Calculated properties

We ran B3LYP on a neutral Pt vacancy (next to 6 S) in SnPt₂S₃Se₃ (space group No. 156) (periodic cell with 36 atoms) (remark: doubtful: the k-mesh, or the interpolation on it, may be too coarse) and found that its theoretical widest gap in the density of states around E_F is 0.580 eV and its theoretical electronic gap between occupied and empty levels is 0.580 eV.
When a neutral Sc vacancy in ScGaAl₂O₆ (scandium gallium aluminum oxide) (space group No. 146) (periodic cell with 40 atoms) is calculated with DFT-PBE, the theoretical widest gap in the density of states around E_F is 3.769 eV and the theoretical electronic gap between occupied and empty levels is 0.000 eV.
We ran PBEsol+D3(BJ) on a P atom occupying a S lattice site (site 3 of 4) in 8H-ZnS (4.17% P substitution) and found that its theoretical widest gap in the density of states around E_F is 1.703 eV and its theoretical electronic gap between occupied and empty levels is 0.000 eV. When undoped ZnS (8H, P63mc) is measured, the band gap is 3.83 eV.
When a Si atom occupying an Al lattice site (site 1 of 2) in ordered In₀.₅AlGa₀.₅O₃ (space group No. 146) (25% Si substitution) is calculated with PBEsol+D3(BJ), the theoretical widest gap in the density of states around E_F is 2.328 eV and the theoretical electronic gap between occupied and empty levels is 0.000 eV.
We ran hybrid DFT (HSE06) on a neutral Se-on-Hg antisite in HgZn₂SeTe₂ (space group No. 8) (biaxially strained by +4.5% in the (101̄0) plane (ordered-cell indices), supercell of 24 atoms) and found that its theoretical widest gap in the density of states around E_F is 1.058 eV and its theoretical electronic gap between occupied and empty levels is 1.058 eV.
When a Ga atom occupying a Si lattice site (next to 4 Si) in SiGe₂ (space group No. 156) (8.33% Ga substitution) is calculated with rev-vdW-DF2, the theoretical widest gap in the density of states around E_F is 0.306 eV and the theoretical electronic gap between occupied and empty levels is 0.000 eV.
We ran HSE06@PBE on In4Al3P5As2 (space group Cm) and found that its theoretical widest gap in the density of states around E_F is 1.627 eV and its theoretical electronic gap between occupied and empty levels is 1.627 eV.
When a neutral Se vacancy in WSeTe (space group No. 186) (periodic cell with 24 atoms) is calculated with HSE06@PBE, the theoretical widest gap in the density of states around E_F is 0.945 eV and the theoretical electronic gap between occupied and empty levels is 0.945 eV.
When Sn substituting for Al (site 5 of 5) in GaAl5N6 (space group Cm) (20% Sn) is calculated with vdW-DF-C09, the theoretical widest gap in the density of states around E_F is 2.095 eV and the theoretical electronic gap between occupied and empty levels is 0.000 eV.
We ran r2SCAN+D3(BJ)-ATM on a neutral O vacancy (3-fold site) in ordered Zn₀.₅Cd₀.₅TiO₃ (space group No. 146) (periodic cell with 40 atoms) and found that its theoretical widest gap in the density of states around E_F is 1.635 eV and its theoretical electronic gap between occupied and empty levels is 1.635 eV.
When a neutral O vacancy (next to 1 Sn) in Ba3ZrSnO7 (space group I4mm) (24-atom cell) is calculated with HSE06@PBE, the theoretical widest gap in the density of states around E_F is 1.725 eV and the theoretical electronic gap between occupied and empty levels is 1.725 eV.
We ran DFT-PBEsol on a neutral Ge vacancy (6-fold site) in Ge₂SiN₄ (space group No. 160) (periodic cell with 28 atoms) and found that its theoretical widest gap in the density of states around E_F is 0.638 eV and its theoretical electronic gap between occupied and empty levels is 0.000 eV.
We ran hybrid DFT (HSE06) on Te substituting for I (site 3 of 6) in 6H-PbI2 (space group P3m1) (1 in 24) and found that its theoretical widest gap in the density of states around E_F is 2.332 eV, its theoretical electronic gap between occupied and empty levels is 0.169 eV, its total magnetization of the cell is 1 μB and its maximum spin magnetic moment on a single atom is 0.299 μB. Measurements on undoped PbI2 (P-3m1) find a band gap of 2.53 eV (low temperature, exciton energy plus binding energy, exciton spectroscopy).
We ran DFT (r2SCAN) on Se substituting for Br in AuBr (space group P42/ncm) (under +1.2% of biaxial strain in the (001) plane, 1 in 16) and found that its theoretical widest gap in the density of states around E_F is 1.672 eV and its theoretical electronic gap between occupied and empty levels is 0.000 eV.
When a sheet of Ge2PBr is calculated with HSE06@PBE, the theoretical widest gap in the density of states around E_F is 1.624 eV and the theoretical electronic gap between occupied and empty levels is 1.624 eV.
When Mg₂Pd₃O₈ (magnesium palladium oxide) (space group No. 186) is calculated with DFT (LDA), the theoretical widest gap in the density of states around E_F is 0.676 eV and the theoretical electronic gap between occupied and empty levels is 0.676 eV.